Computed values

PET-MAD-S 1.6 (machine-learned potential) gives Cd$_{2}$AlIn$_{3}$O$_{8}$ [R$\bar{3}$m] (biaxial ε$_{∥}$ = +1.2%, (0001) plane) an atomic volume of 13.1 A^3/atom.
DFT (PBEsol) gives Sc2SnHfO6 [R-3] (at 3 GPa) an electron band mass of 0.88 m_0.
DFT (PBEsol) predicts that SrO (strontium oxide) [P6$_{3}$/mmc] (constrained to the BaO lattice) has a static dielectric constant κ of 63.9. Experimentally, unstrained SrO (Fm-3m) has a static permittivity of 13.3 (273 K, at 2 MHz).
rVV10 predicts that Ge$_{2}$Au$_{2}$Te$_{5}$ [P$\bar{3}$m1] (remark: without LO-TO splitting) has a maximum zone-center phonon frequency (no LO-TO splitting) of 141 1/cm.
DFT (LDA) predicts that Mo$_{4}$S$_{3}$Te$_{5}$ [Cm] (uniaxially strained by -2.25% along [100], zero transverse strain) has a theoretical E$_{g}$ (direct) of 0.282 eV.
rigid-ion Morse (force field) gives Ba$_{2}$SrTi$_{3}$O$_{9}$ [Cmmm] (remark: without LO-TO splitting) a maximum zone-center phonon frequency (no LO-TO splitting) of 694 1/cm.
DFT (LDA) predicts that Tl5Bi3 [I4/mcm] (-0.75% uniaxial strain along [100]) has an atomic volume of 29.1 A^3/atom.
PET-OMAD-S (machine-learned potential) predicts that LuIn$_{3}$ [Pm$\bar{3}$m] (remark: without LO-TO splitting) has a maximum zone-center phonon frequency (no LO-TO splitting) of 136 1/cm.